DFT results

Q: What does LDA on r2SCAN+rVV10 geometries give for a short-circuited SrVO3(001)/HfO2(001)/SrVO3(001) capacitor with a polar Pca2_1 film and VO2-terminated electrodes (thickness 8 cation planes, electrode cubic perovskite SrVO3 matched to the film lattice, ideal abrupt monodomain model, polarization measured from the cubic fluorite reference) (remark: the same calculation in HSE06 missed its lab check; the electrode is strained by up to 7.2%; an electrode reconstructed; sensitive to spin)?
A: The electron barrier (interface that the polarization points away from) is 2.04 eV, the electron barrier (interface that the polarization points toward) is 2.85 eV, the hole barrier (interface that the polarization points away from) is 2.29 eV and the hole barrier (interface that the polarization points toward) is 1.49 eV.

Task: estimate the DFT-PBEsol result for Zn4 cluster on Ta(110) (lowest-lying isomer found, unreacted with the support) (remark: the same calculation in r2SCAN+rVV10 missed its lab check).
Answer: binding energy per atom against isolated adatoms (positive if bound) 0.10 eV, energy to detach one atom as an isolated adatom 0.15 eV, energy per atom relative to the bulk metal -0.31 eV, binding energy per atom against free atoms (positive if bound) 1.90 eV and energy to split into adsorbed clusters of 2 and 2 atoms 0.20 eV

Task: estimate the rev-vdW-DF2 result for the reaction Mo(CO)6* → Mo(CO)5* + CO* on Si-terminated tetragonal MoSi2(112) precovered with 4.8 CH3 per nm² (in-plane cell area 1.65 nm²) (remark: the surface itself rearranges; the layer rearranges into a higher form than its reference, and a lower one may exist).
Answer: Mo-C distance in the transition state (breaking bond) 3.03 Å, magnitude of the transition state's imaginary frequency (rigid slab) 124 cm-1, net Bader charge on the adsorbate in the transition state -2.38 e and zero-point correction to the forward barrier -0.05 eV

Task: estimate the DFT-PBEsol result for the cobalt impurity atom on the (111) facet of Ir (space group #225) (fcc-site adsorption of atomic Co on the terrace, line density 1 per 8.1 Å of step, non-reconstructed (332) vicinal face with close-packed B steps (triangular risers), 12.5 Å terrace width) (remark: not checked against measurements; on a coarse k-mesh).
Answer: energy above its best site as an adatom on the terrace 0.10 eV

Task: estimate the r2SCAN-D4//ωB97X-D3(BJ) result for the gas-phase reaction Rh(Me-amd)(CO)2 + Br → Rh(CH3NC(CH3)NCH2)(CO)2 + HBr (Me-amd: N,N'-dimethylacetamidinate) (remark: the same calculation in ωB97M-V missed its lab check on transition metals' reaction enthalpies).
Answer: reaction enthalpy at 298 K -26.0 kJ/mol

Q: What does PBEsol ΔSCF on HSE06 geometries give for a Ge atom (bonded to 4 Si at 2.38 to 2.40 Å; 2.6 Å from the defect's centre; 7.7 Å into the Si0.5Ge0.5 from the other interface) at interstitial H (charge -1; 7.5 Å into the Si0.5Ge0.5 from the interface) in a stack of epi-Si0.5Ge0.5 on (001) Si with no strain relaxation (remark: atoms' shifts narrowly missed their lab check; one small model of the interface)?
A: The core-level Ge 2p binding-energy shift (relative to the mean line inside the Si0.5Ge0.5 without the defect) is -0.28 eV, the initial-state part of the Ge 2p shift (relative to the mean line inside the Si0.5Ge0.5 without the defect) is -0.30 eV and the final-state (screening) part of the Ge 2p shift (relative to the mean line inside the Si0.5Ge0.5 without the defect) is 0.02 eV.

Q: What does DFT-r2SCAN give for a Ga atom (bonded to 4 O at 1.83 to 1.86 Å) in amorphous In-Ga-Zn oxide (In:Ga:Zn = 1:1:2) (defect-free, quenched sample 8) (remark: such values missed their lab check; a learned potential made the glass)?
A: The quadrupole coupling C_Q of ⁷¹Ga is 20.1 MHz and the field-gradient asymmetry η is 0.12.

Q: What does r2SCAN+rVV10 give for the band of the Si-O stretch of O bonded to Hf and Si (mixed with the Hf-O stretch of O bonded to Hf and Si; one mode per cell) at the reacting site before the step Hf-O-H* + ZnEt2 → Hf-O-ZnEt* + C2H6 (earlier: HfCl4 binds at O-H and loses Cl as HCl, then H2O replaces the grafted group's Cl with OH, releasing HCl (three times)) on α-cristobalite SiO2(101) with a single-silanol density of 4.9 nm⁻² (in-plane cell area of 1.6 nm²)?
A: The mean length of the stretching bonds is 1.608 Å, the Cartesian force constant between the bond's two atoms (along the bond) is 26.6 eV/Å² and the share of the named motion in the band is 49 %.

Q: What does DFT-r2SCAN give for interstitial W in Zn2SnO4 (space group P4122) (remark: the guest may have taken a host atom's site; this charge state isn't settled)?
A: The Bader charge of the W atom (defect charge +6) is 3.13 e, the Bader charge of the W atom (defect charge +5) is 2.82 e and the Bader charge of the W atom (defect charge +4) is 2.44 e.

Q: What does LAK on r2SCAN geometries give for an In atom (neighbours O at 2.13, 2.16, 2.18, 2.19, 2.26 and 2.26 Å; nearest metal Zn at 2.86 Å; 2.67 Å from the defect) at interstitial H (charge +1; as a hydroxyl; nearest metals Ga at 2.6 Å, Zn at 2.6 Å, In at 2.7 Å, In at 2.7 Å and In at 2.7 Å) in a-In–Ga–Zn–O with cation ratio In:Ga:Zn = 2:3:1 (remark: such values missed their lab check, which had only other elements; a learned potential made the glass; the structure isn't a minimum in HSE06; includes a lasting rearrangement of the glass)?
A: The quadrupole coupling C_Q of ¹¹⁵In is 149 MHz and the field-gradient asymmetry η is 0.54.

Q: What does DFT-PBEsol give for In/Y co-doped rocksalt AlN with 16.7% In and 16.7% Y on the cation sites (cell and ions relaxed to zero stress, single Al32In8Y8N48 SQS cell) (remark: the same calculation in HSE06 missed its lab check)?
A: The calculated band gap (counting any defect levels) is 2.39 eV.

Q: What does PBE0-D3(BJ)/SMD//B3LYP-D4 with no outer waters give for the aqueous conversion of [Ga(C5H10NO2S)(H2O)4]²⁺ (octahedral, singlet, ligand bound by 1 amine N and 1 carboxyl O) to [Ga(C5H11NO2S)(OH)(H2O)4]²⁺ (octahedral, singlet, ligand bound by 1 carboxyl O, protonated at amine N) (balanced by liquid water; ligand, in any protonation state: L-methioninate) (remark: not checked against measurements)?
A: The standard Gibbs energy change at 25 °C is 12.9 kJ/mol.

Q: What does LC-ωPBE-D3(BJ)/SMD//B3LYP-D4 with no outer waters give for the aqueous equilibrium [Rh(H2O)6]³⁺ + C3H3N2⁻ ⇌ [Rh(C3H4N2)(OH)(H2O)4]²⁺ + H2O (ligand, in any protonation state: imidazole) (remark: the same calculation in ωB97M-V/SMD missed its lab check; the method's mean absolute error on like measurements is 10.4 log units)?
A: The log10 of the binding constant at 25 °C is 37.2.

Q: What does DD-r2SCAN give for interstitial N in zinc-blende GaAs (space group F-43m) (in its lowest form at each charge) (remark: the spin is unsure)?
A: The relaxation volume (charge +1, Fermi level at the valence band top) is 12.4 Å³, the relaxation volume (charge +1, Fermi level at the conduction band bottom) is 30.6 Å³, the slope of the formation energy with tensile biaxial strain in the (001) plane (charge +1, Fermi level at the valence band top, minimum over orientations) is -143 meV/%, the slope of the formation energy with tensile biaxial strain in the (001) plane (charge +1, Fermi level at the valence band top, maximum over orientations) is 87 meV/%, the slope of the formation energy with tensile strain under uniaxial stress along [110] (charge +1, Fermi level at the valence band top, minimum over orientations) is -70 meV/% and the slope of the formation energy with tensile strain under uniaxial stress along [110] (charge +1, Fermi level at the valence band top, maximum over orientations) is 106 meV/%.

Task: estimate the DFT-r2SCAN result for an O atom (bonded to 2 In and 1 Zn; to 3 In and 1 Zn without the defect; 3.85 Å from the defect) at an O vacancy with one H 4.0 Å away (charge -1; as H on metal; the missing O was bonded to 1 In, 1 Ga and 1 Zn; the metals nearest to the vacant site are Ga at 1.4 Å, In at 1.7 Å, Zn at 2.2 Å, Zn at 3.3 Å and In at 3.5 Å) in amorphous InGaZnO4 (remark: not checked against measurements; a learned potential made the glass; metals trap two of the electrons, and in HSE06 such forms are almost never as stable as charge +1; without the cell's charged background, about 0.2 eV higher per unit of positive charge; with the core hole its sign may differ).
Answer: initial-state O 1s binding-energy shift (relative to its element's mean in the defect-free film) -0.35 eV and initial-state O 1s binding-energy shift (relative to the same atom without the defect) -0.14 eV

Q: What does DFT-r2SCAN give for an In atom (bonded to 4 O; to 5 O without the defect; 2.33 Å from the defect) at an O vacancy holding one H (charge +1; as H on metal; the missing O was bonded to 1 In, 1 Ga and 1 Zn; nearest metals Ga at 1.8 Å, Zn at 1.9 Å, In at 2.3 Å, Ga at 3.2 Å and Ga at 3.5 Å) in a-In–Ga–Zn–O with cation ratio In:Ga:Zn = 3:2:1 (remark: not checked against measurements; a learned potential made the glass; without the cell's charged background, about 0.2 eV higher per unit of positive charge; with the core hole its sign may differ)?
A: The initial-state In 1s binding-energy shift (relative to its element's mean in the defect-free film) is 0.50 eV and the initial-state In 1s binding-energy shift (relative to the same atom without the defect) is 0.66 eV.